Calculated properties

At the r2SCAN with hybrid band edges level, a-Lu2O3 deposited on indium phosphide (remark: a learned potential made the glass; this method failed its lab check) shows a conduction band offset (Lu2O3 relative to InP) of 2.25 eV and a valence band offset (barrier for holes) of 1.915 eV.
According to r2SCAN with hybrid band edges, a-Al0.6Si0.4O1.03N0.44 deposited on gallium nitride (remark: a learned potential made the glass) has a valence band offset (barrier for holes) of 0.623 eV.
According to r2SCAN+rVV10 with HSE06 band edges, F-43m GaSb(100) on Cmcm BaZnOS(010) has a valence band offset ΔEv (positive if lower in BaZnOS) of 2.87 eV and a conduction band offset ΔEc (positive if lower in BaZnOS) of 0.10 eV.
At the r2SCAN+rVV10 level, Pnma Cr3C(010) on R-3m PdCoO2(01-12) shows a work of separation of 4.06 J m⁻², a closest atomic contact across the interface of 1.87 Å and a work function difference (Cr3C minus PdCoO2) of -0.66 eV.